Simulation summary

With r2SCAN+D3(BJ)-ATM, we obtain for the ScAsS (100) surface [P4/nmm, #129] (10.9 Å thick) a computed energy band gap of 0.71 eV. With MACE-MPA-0 (machine-learned potential), we obtain for a ruthenium atom occupying a cobalt lattice site (Ru_{Co}) in Ir3Co [P-6m2, #187] (1 out of 9) a substitution energy of -0.04 eV. With PBEsol, we obtain for the TaV5C4 (100) surface [C2/m, #12] (6.1 Å thick) an electron work function of 4.33 eV. Calculations on ScVAsPO8 [Cm, #8] with r2SCAN yield a net magnetic moment μ of 0.17 μB per atom. With HISS, we obtain for the Heusler YCu2In (110) surface (4.6 Å thick) (remark: doubtful) a density of states within about 0.2 eV of the Fermi energy of 0.428 states/eV per atom. Calculations on the europium (10-11) surface [P63/mmc, #194] (11.6 Å thick) with PBEsol yield an average nearest-neighbor distance ⟨d_NN⟩ of 3.701 Å, a height difference between the highest and lowest nuclei in the film of 9.047 Å and a minimum atomic pair distance r_min of 3.698 Å. Calculations on Hf2TaSn2Se10 [C2/m, #12] with optB86b-vdW yield a density of states within about 0.4 eV of the Fermi energy of 0.224 states/eV per atom. Calculations on a neutral tin vacancy (V_{Sn}) (site 2 of 4) in AuCu5Sn4 [P1, #1] (30-atom supercell, referenced to the pure elements) with LDA (remark: doubtful: it includes the strain energy of another functional's geometry) yield a formation enthalpy of 0.59 eV. Calculations on Se substituting for B in Hf4In2BN [P-3m1] (1 in 4) with rVV10 yield a density of states within about 0.4 eV of the Fermi energy of 0.378 states/eV per atom. With HISS, we obtain for the CdZn2S2Te (11-20) surface [P3m1, #156] (8.1 Å thick) a conduction band minimum below the vacuum level of 3.50 eV. Calculations on an iron atom occupying a cadmium lattice site (Fe_{Cd}) in chalcopyrite cadmium silicon arsenide [I-42d, #122] (1 out of 8) with HSE06 (remark: doubtful: it includes the strain energy of another functional's geometry) yield a substitution energy of 0.24 eV. With HSE06, we obtain for the Ir4Rh5 (100) surface [I4/mmm, #139] (8.1 Å thick) (remark: doubtful: it includes the strain energy of another functional's geometry) a specific surface energy of 2.81 J m⁻².